When a (211)-oriented TbIr2P surface in #62 is calculated with r²SCAN, the work function is 4.11 eV.
We ran r²SCAN on Sn9Bi6OSe2 in #8 and found that its bulk modulus is 27 GPa.
When VNiSi in #62 is calculated with r²SCAN, the largest atomic moment is 1.33 μB, the magnetisation is 0.00 T, the size of the spin polarisation at Fermi level is 0.00 % and the lead of parallel spins over the best other order is -42 meV per magnetic atom.
When a H interstitial defect in Ag2CdSiSeS3 in #8 is calculated with the study of a defect (r2SCAN, against HSE06's band edges), the defect's formation energy in mid-gap, under the growth that favours it is 1.43 eV.
When Sn8W8O33 in #1 is calculated with r2SCAN+U, the volume is 13.6 Å³/atom.
When Ag8Ir8O27 in #115 is calculated with r²SCAN (remark: the magnetic order is undecided), the net magnetic moment is 0.04 μB/atom.
We ran the study of doping limits (r2SCAN, against HSE06's band edges) on BaThP2 in #166 and found that its p-type doping limit above the valence-band top is 0.39 eV and its n-type doping limit below the conduction-band bottom is -0.89 eV.
We ran r²SCAN on a (001)-oriented B19 TiAu martensite surface and found that its adsorption energy of F by r2SCAN is -1.99 eV.